DFT results

optB88-vdW//rev-vdW-DF2 predicts that AlH2Cl surface species on a RuAl(100) slab with aluminum termination (remark: the same calculation in rev-vdW-DF2 missed its lab check on binding energies) has a Gibbs free energy change on adsorption (harmonic) at 200 °C and 10 Pa of -1.07 eV, a Gibbs free energy change on adsorption (harmonic) at 300 °C and 10 Pa of -0.80 eV and a Gibbs free energy change on adsorption (harmonic) at 400 °C and 10 Pa of -0.54 eV.
r2SCAN+rVV10//rev-vdW-DF2 predicts that CH3NCCH2 adsorbed on Si-terminated CoSi2(111) (remark: the same calculation in rev-vdW-DF2 missed its lab check on binding energies) has a Gibbs free energy change on adsorption (harmonic) at 200 °C and 10 Pa of -1.30 eV, a Gibbs free energy change on adsorption (harmonic) at 300 °C and 10 Pa of -1.00 eV and a Gibbs free energy change on adsorption (harmonic) at 400 °C and 10 Pa of -0.71 eV.
rev-vdW-DF2 predicts that MoF3 adsorbed on Mo/N-terminated β-Mo2N(001) (remark: this method missed its lab check on binding energies) has a Gibbs free energy change on adsorption (harmonic) at 200 °C and 10 Pa of -3.31 eV, a Gibbs free energy change on adsorption (harmonic) at 300 °C and 10 Pa of -3.01 eV and a Gibbs free energy change on adsorption (harmonic) at 400 °C and 10 Pa of -2.72 eV.
rev-vdW-DF2 predicts that MoOBr3 surface species on a Mo3Si(110) slab with silicon termination (remark: this method missed its lab check on binding energies; some starts fell apart, so it may be short-lived) has a Gibbs free energy change on adsorption (harmonic) at 200 °C and 10 Pa of -2.02 eV, a Gibbs free energy change on adsorption (harmonic) at 300 °C and 10 Pa of -1.70 eV and a Gibbs free energy change on adsorption (harmonic) at 400 °C and 10 Pa of -1.39 eV.
rev-vdW-DF2 predicts that AlCl adsorbed on Mo(321) (remark: this method missed its lab check on binding energies) has a Gibbs free energy change on adsorption (harmonic) at 200 °C and 10 Pa of -2.40 eV, a Gibbs free energy change on adsorption (harmonic) at 300 °C and 10 Pa of -2.16 eV and a Gibbs free energy change on adsorption (harmonic) at 400 °C and 10 Pa of -1.92 eV.
rev-vdW-DF2 gives the SiBr3Cl–MoSi2(110) adsorption system (tetragonal substrate, molybdenum/silicon surface termination) (remark: this method missed its lab check on binding energies) a Gibbs free energy change on adsorption (harmonic) at 200 °C and 10 Pa of -1.18 eV, a Gibbs free energy change on adsorption (harmonic) at 300 °C and 10 Pa of -0.92 eV and a Gibbs free energy change on adsorption (harmonic) at 400 °C and 10 Pa of -0.66 eV.
optB88-vdW//rev-vdW-DF2 predicts that Al/Ni-terminated NiAl(110) with adsorbed CH3NCCH2 (remark: the same calculation in rev-vdW-DF2 missed its lab check on binding energies) has a Gibbs free energy change on adsorption (harmonic) at 200 °C and 10 Pa of -0.44 eV, a Gibbs free energy change on adsorption (harmonic) at 300 °C and 10 Pa of -0.14 eV and a Gibbs free energy change on adsorption (harmonic) at 400 °C and 10 Pa of 0.15 eV.
r2SCAN+rVV10//rev-vdW-DF2 predicts that CH3F adsorbed on Ni/Si-terminated NiSi(111) (remark: the same calculation in rev-vdW-DF2 missed its lab check on binding energies) has a Gibbs free energy change on adsorption (harmonic) at 200 °C and 10 Pa of 0.69 eV, a Gibbs free energy change on adsorption (harmonic) at 300 °C and 10 Pa of 0.88 eV and a Gibbs free energy change on adsorption (harmonic) at 400 °C and 10 Pa of 1.07 eV.
r2SCAN+rVV10//rev-vdW-DF2 predicts that tmeda adsorbed on Co/Si-terminated CoSi(100) (tmeda: tetramethylethylenediamine) (remark: the same calculation in rev-vdW-DF2 missed its lab check on binding energies; the slab's lower magnetic state isn't used) has a Gibbs free energy change on adsorption (harmonic) at 200 °C and 10 Pa of -0.69 eV, a Gibbs free energy change on adsorption (harmonic) at 300 °C and 10 Pa of -0.38 eV and a Gibbs free energy change on adsorption (harmonic) at 400 °C and 10 Pa of -0.07 eV.
RPBE//rev-vdW-DF2 gives Al(CH3O)Cl2 adsorbed on Al-terminated Al3Ta(110) (remark: the same calculation in rev-vdW-DF2 missed its lab check on binding energies) a Gibbs free energy change on adsorption (harmonic) at 200 °C and 10 Pa of -0.47 eV, a Gibbs free energy change on adsorption (harmonic) at 300 °C and 10 Pa of -0.20 eV and a Gibbs free energy change on adsorption (harmonic) at 400 °C and 10 Pa of 0.08 eV.
r2SCAN+rVV10//rev-vdW-DF2 predicts that CH3C(CH2)CH3 adsorbed on Ru(10-15) (remark: the same calculation in rev-vdW-DF2 missed its lab check on binding energies) has a Gibbs free energy change on adsorption (harmonic) at 200 °C and 10 Pa of -0.85 eV, a Gibbs free energy change on adsorption (harmonic) at 300 °C and 10 Pa of -0.59 eV and a Gibbs free energy change on adsorption (harmonic) at 400 °C and 10 Pa of -0.34 eV.
optB88-vdW//rev-vdW-DF2 predicts that Al(CH3CH(CH2)CH3)2I adsorbed on Al-terminated γ-TiAl(110) (remark: the same calculation in rev-vdW-DF2 missed its lab check on binding energies; some starts fell apart, so it may be short-lived) has a Gibbs free energy change on adsorption (harmonic) at 200 °C and 10 Pa of -0.09 eV, a Gibbs free energy change on adsorption (harmonic) at 300 °C and 10 Pa of 0.21 eV and a Gibbs free energy change on adsorption (harmonic) at 400 °C and 10 Pa of 0.52 eV.
optB88-vdW//rev-vdW-DF2 gives SiH3I adsorbed on Si-terminated C54-TiSi2(111) (remark: the same calculation in rev-vdW-DF2 missed its lab check on binding energies; a pose with a barely broken bond is lower; some starts fell apart, so it may be short-lived) a Gibbs free energy change on adsorption (harmonic) at 200 °C and 10 Pa of 0.69 eV, a Gibbs free energy change on adsorption (harmonic) at 300 °C and 10 Pa of 0.92 eV and a Gibbs free energy change on adsorption (harmonic) at 400 °C and 10 Pa of 1.14 eV.
rev-vdW-DF2 predicts that PF3 adsorbed on Al/Ir-terminated IrAl(110) (remark: this method missed its lab check on binding energies) has a Gibbs free energy change on adsorption (harmonic) at 200 °C and 10 Pa of -0.68 eV, a Gibbs free energy change on adsorption (harmonic) at 300 °C and 10 Pa of -0.43 eV and a Gibbs free energy change on adsorption (harmonic) at 400 °C and 10 Pa of -0.18 eV.
rev-vdW-DF2 predicts that Hhfac adsorbed on Ir(211) (Hhfac: hexafluoroacetylacetone (enol)) (remark: this method missed its lab check on binding energies) has a Gibbs free energy change on adsorption (harmonic) at 200 °C and 10 Pa of -0.93 eV, a Gibbs free energy change on adsorption (harmonic) at 300 °C and 10 Pa of -0.62 eV and a Gibbs free energy change on adsorption (harmonic) at 400 °C and 10 Pa of -0.32 eV.
optB88-vdW//rev-vdW-DF2 predicts that MoF6 surface species on a Mo5Si3(110) slab with silicon termination (remark: the same calculation in rev-vdW-DF2 missed its lab check on binding energies) has a Gibbs free energy change on adsorption (harmonic) at 200 °C and 10 Pa of -0.60 eV, a Gibbs free energy change on adsorption (harmonic) at 300 °C and 10 Pa of -0.38 eV and a Gibbs free energy change on adsorption (harmonic) at 400 °C and 10 Pa of -0.15 eV.
RPBE//rev-vdW-DF2 predicts that SiO adsorbed on Ni-terminated δ-Ni2Si(100) (axes b < a < c) (remark: the same calculation in rev-vdW-DF2 missed its lab check on binding energies) has a Gibbs free energy change on adsorption (harmonic) at 200 °C and 10 Pa of -0.60 eV, a Gibbs free energy change on adsorption (harmonic) at 300 °C and 10 Pa of -0.35 eV and a Gibbs free energy change on adsorption (harmonic) at 400 °C and 10 Pa of -0.11 eV.
r2SCAN+rVV10//rev-vdW-DF2 predicts that CH2CO on Cu(111) (remark: the same calculation in rev-vdW-DF2 missed its lab check on binding energies) has a Gibbs free energy change on adsorption (harmonic) at 200 °C and 10 Pa of 0.59 eV, a Gibbs free energy change on adsorption (harmonic) at 300 °C and 10 Pa of 0.81 eV and a Gibbs free energy change on adsorption (harmonic) at 400 °C and 10 Pa of 1.03 eV.
RPBE//rev-vdW-DF2 gives cyclopentadiene adsorbed on Al/Co-terminated CoAl(110) (remark: the same calculation in rev-vdW-DF2 missed its lab check on binding energies) a Gibbs free energy change on adsorption (harmonic) at 200 °C and 10 Pa of 0.69 eV, a Gibbs free energy change on adsorption (harmonic) at 300 °C and 10 Pa of 0.97 eV and a Gibbs free energy change on adsorption (harmonic) at 400 °C and 10 Pa of 1.25 eV.
optB88-vdW//rev-vdW-DF2 gives SiCl3F* on Si-terminated t-WSi2(112) (remark: the same calculation in rev-vdW-DF2 missed its lab check on binding energies) a Gibbs free energy change on adsorption (harmonic) at 200 °C and 10 Pa of 0.71 eV, a Gibbs free energy change on adsorption (harmonic) at 300 °C and 10 Pa of 0.95 eV and a Gibbs free energy change on adsorption (harmonic) at 400 °C and 10 Pa of 1.18 eV.
optB88-vdW//rev-vdW-DF2 predicts that SiCl2I2 surface species on a NiSi2(111) slab with silicon termination (remark: the same calculation in rev-vdW-DF2 missed its lab check on binding energies) has a Gibbs free energy change on adsorption (harmonic) at 200 °C and 10 Pa of 0.62 eV, a Gibbs free energy change on adsorption (harmonic) at 300 °C and 10 Pa of 0.88 eV and a Gibbs free energy change on adsorption (harmonic) at 400 °C and 10 Pa of 1.14 eV.
r2SCAN+rVV10//rev-vdW-DF2 predicts that RhH(CO)4 on Rh(111) (remark: the same calculation in rev-vdW-DF2 missed its lab check on binding energies; a bond is so stretched that an adsorbate may be little more than its pieces; some starts fell apart, so it may be short-lived; the slab's lower magnetic state isn't used) has a Gibbs free energy change on adsorption (harmonic) at 200 °C and 10 Pa of -3.01 eV, a Gibbs free energy change on adsorption (harmonic) at 300 °C and 10 Pa of -2.71 eV and a Gibbs free energy change on adsorption (harmonic) at 400 °C and 10 Pa of -2.42 eV.
r2SCAN+rVV10//rev-vdW-DF2 gives SiHCl3 adsorbed on Si-terminated PtSi(011) (axes b < a < c) (remark: the same calculation in rev-vdW-DF2 missed its lab check on binding energies) a Gibbs free energy change on adsorption (harmonic) at 200 °C and 10 Pa of 0.77 eV, a Gibbs free energy change on adsorption (harmonic) at 300 °C and 10 Pa of 1.00 eV and a Gibbs free energy change on adsorption (harmonic) at 400 °C and 10 Pa of 1.23 eV.
r2SCAN+rVV10//rev-vdW-DF2 gives cyclo-CH(CH3)CH2CH2CH2CH2 adsorbed on the Al/Sc-terminated Al3Sc(111) surface (remark: the same calculation in rev-vdW-DF2 missed its lab check on binding energies) a Gibbs free energy change on adsorption (harmonic) at 200 °C and 10 Pa of 0.67 eV, a Gibbs free energy change on adsorption (harmonic) at 300 °C and 10 Pa of 0.91 eV and a Gibbs free energy change on adsorption (harmonic) at 400 °C and 10 Pa of 1.15 eV.
optB88-vdW//rev-vdW-DF2 gives C2H2 on Co(0001) (remark: the same calculation in rev-vdW-DF2 missed its lab check on binding energies) a Gibbs free energy change on adsorption (harmonic) at 200 °C and 10 Pa of -1.53 eV, a Gibbs free energy change on adsorption (harmonic) at 300 °C and 10 Pa of -1.28 eV and a Gibbs free energy change on adsorption (harmonic) at 400 °C and 10 Pa of -1.02 eV.
optB88-vdW//rev-vdW-DF2 gives HF adsorbed on Si-terminated MnP-type RhSi(011) (axes b < a < c) (remark: the same calculation in rev-vdW-DF2 missed its lab check on binding energies) a Gibbs free energy change on adsorption (harmonic) at 200 °C and 10 Pa of 0.60 eV, a Gibbs free energy change on adsorption (harmonic) at 300 °C and 10 Pa of 0.79 eV and a Gibbs free energy change on adsorption (harmonic) at 400 °C and 10 Pa of 0.97 eV.